Simulation summary

## Zn3MgS3Se(11-20) surface [R3m], 9.9 Å thick layer
DFT-PBE results
average distance from each atom to its closest neighbor: 2.346 Å
film thickness (nucleus to nucleus): 8.419 Å
minimum atomic pair distance r_min: 2.261 Å

## ordered AlP0.75Sb0.25(11-20) surface [R3m], 9.9 Å thick layer
DFT-PBEsol results
average distance from each atom to its closest neighbor: 2.382 Å
film thickness (nucleus to nucleus): 9.286 Å
minimum atomic pair distance r_min: 2.316 Å

## NaO2(010) surface [Pnnm], 11.1 Å thick layer
DFT-PBEsol results
average distance from each atom to its closest neighbor: 1.667 Å
film thickness (nucleus to nucleus): 9.357 Å
minimum atomic pair distance r_min: 1.334 Å

## InScYN3, thin film exposing the (110) face, thickness ~10 Å, La replacing the outermost Y atoms
DFT-PBE results
average distance from each atom to its closest neighbor: 2.242 Å
distance between the outermost atomic planes: 7.855 Å
substituent–host NN distance in the slab: 2.406 Å

## MnAu2 [I4/mmm], (001) surface, 17.4 Å film
DFT-PBEsol results
average distance from each atom to its closest neighbor: 2.746 Å
film thickness (nucleus to nucleus): 15.87 Å
minimum atomic pair distance r_min: 2.738 Å

## TiSi, thin film exposing the (010) face, thickness ~8 Å, Ta replacing the outermost Ti atoms
DFT-PBE results
average distance from each atom to its closest neighbor: 2.642 Å
distance between the outermost atomic planes: 6.547 Å
substituent–host NN distance in the slab: 2.641 Å

## SbTe [P-3m1], (10-10) surface, 12.4 Å film
DFT-PBEsol results
average distance from each atom to its closest neighbor: 2.895 Å
film thickness (nucleus to nucleus): 11.99 Å
minimum atomic pair distance r_min: 2.697 Å

## W3Ta(010) surface [Cmmm], 4.5 Å thick layer
DFT-PBEsol results
average distance from each atom to its closest neighbor: 2.601 Å
film thickness (nucleus to nucleus): 2.341 Å
minimum atomic pair distance r_min: 2.543 Å

## ZnHgSeTe(11-20) surface [P3m1], 6.5 Å thick layer
DFT-PBEsol results
average distance from each atom to its closest neighbor: 2.497 Å
film thickness (nucleus to nucleus): 4.625 Å
minimum atomic pair distance r_min: 2.370 Å

## CdTi(100) surface [P4/nmm], 4.3 Å thick layer
DFT-PBEsol results
average distance from each atom to its closest neighbor: 2.708 Å
film thickness (nucleus to nucleus): 3.020 Å
minimum atomic pair distance r_min: 2.501 Å

## ordered ZnSe0.5Te0.5(11-20) surface [P3m1], 4.2 Å thick layer
DFT-PBE results
average distance from each atom to its closest neighbor: 2.453 Å
film thickness (nucleus to nucleus): 2.775 Å
minimum atomic pair distance r_min: 2.402 Å

## PdPtSi2(110) surface [Pmc21], 9.2 Å thick layer
DFT-PBE results
average distance from each atom to its closest neighbor: 2.424 Å
film thickness (nucleus to nucleus): 7.913 Å
minimum atomic pair distance r_min: 2.399 Å

## SnMgO2(010) surface [P21/m], 5.3 Å thick layer
DFT-PBEsol results
average distance from each atom to its closest neighbor: 2.014 Å
film thickness (nucleus to nucleus): 3.647 Å
minimum atomic pair distance r_min: 1.967 Å

## MoCoGe2(100) surface [P21], 9.6 Å thick layer
DFT-PBEsol results
average distance from each atom to its closest neighbor: 2.360 Å
film thickness (nucleus to nucleus): 9.350 Å
minimum atomic pair distance r_min: 2.260 Å

## ordered PbS0.5Se0.5(110) surface [P4/mmm], 9.0 Å thick layer
DFT-PBEsol results
average distance from each atom to its closest neighbor: 2.911 Å
film thickness (nucleus to nucleus): 5.999 Å
minimum atomic pair distance r_min: 2.826 Å

## Ca2SnO4 [Pbam], (010) surface, 9.7 Å film
DFT-PBEsol results
average distance from each atom to its closest neighbor: 2.122 Å
film thickness (nucleus to nucleus): 8.418 Å
minimum atomic pair distance r_min: 2.018 Å

## Ga2S3(11-20) surface [R-3c], 9.3 Å thick layer
DFT-PBE results
average distance from each atom to its closest neighbor: 2.310 Å
film thickness (nucleus to nucleus): 9.161 Å
minimum atomic pair distance r_min: 2.247 Å

## rhombohedral Sb [R-3m], (11-20) surface, 4.4 Å film
DFT-PBE results
average distance from each atom to its closest neighbor: 2.899 Å
film thickness (nucleus to nucleus): 1.811 Å
minimum atomic pair distance r_min: 2.899 Å

## Sb2STe2(010) surface [C2/m], 8.3 Å thick layer
DFT-PBE results
average distance from each atom to its closest neighbor: 2.631 Å
minimum atomic pair distance r_min: 2.442 Å

## Pb2Mo(0001) surface [P6222], 15.1 Å thick layer
DFT-PBEsol results
average distance from each atom to its closest neighbor: 2.861 Å
film thickness (nucleus to nucleus): 13.04 Å
minimum atomic pair distance r_min: 2.700 Å

## Y2O3(010) surface [Pccn], 12.1 Å thick layer
DFT-r2SCAN results
average distance from each atom to its closest neighbor: 2.128 Å
film thickness (nucleus to nucleus): 10.59 Å
minimum atomic pair distance r_min: 2.017 Å

## GeI2 [R-3m], freestanding sheet, N = 2 layers
rev-vdW-DF2 results
average distance from each atom to its closest neighbor: 3.018 Å
distance between the outermost atomic planes: 10.46 Å
average interlayer spacing: 6.923 Å

## PtHfGe2(010) surface [Pmn21], 11.5 Å thick layer
DFT-PBEsol results
average distance from each atom to its closest neighbor: 2.603 Å
film thickness (nucleus to nucleus): 9.987 Å
minimum atomic pair distance r_min: 2.526 Å

## rutile WO2 [P42/mnm], (001) surface, 5.3 Å film
DFT-PBEsol results
average distance from each atom to its closest neighbor: 1.900 Å
film thickness (nucleus to nucleus): 3.879 Å
minimum atomic pair distance r_min: 1.879 Å